Task: estimate the r²SCAN result for tetragonal CoPt₄Be₃ (I4/mmm).
Answer: bulk modulus K 217 GPa